{"compound": "Mg2GeSiO6", "space_group": "Cc", "method": "LDA", "hole effective mass (harmonic mean over directions) [m0]": 2.334}
{"compound": "monoclinic Na2LaSbSe4", "space_group": "P2/m, No. 10", "method": "r2SCAN", "hole effective mass (harmonic mean over directions) [m0]": 0.446}
{"compound": "orthorhombic C3H5N3O8", "space_group": "Cmc2_1, No. 36", "system": "biaxially strained by -1% in the (001) plane", "method": "r2SCAN+D3(BJ)", "remark": "doubtful", "hole effective mass (harmonic mean over directions) [m0]": 5.643}
{"compound": "triclinic InSbS3Se", "space_group": "P1, No. 1", "method": "mTASK", "hole effective mass (harmonic mean over directions) [m0]": 1.389}